[r²SCAN] rhombohedral perovskite lanthanum aluminum oxide, Er_Al: erbium Bader net charge at a total defect charge of 0 = 2.07 e
[HSE] wurtzite ZnO (space group P63mc), interstitial Na, charge +1: d_Na–O (3 nearest O) = 2.15 Å, spring constant along the Na–O axis for each of the 3 nearest O atoms = 4.1 eV/Å², d_Na–Zn (3 nearest Zn) = 2.35 Å, spring constant along the Na–Zn axis for each of the 3 nearest Zn atoms = 5.1 eV/Å², d(Na–O) for the 4th–6th nearest O atoms = 2.37 Å, Na–O stretching force constant for the 4th to 6th nearest O atoms = 0.7 eV/Å²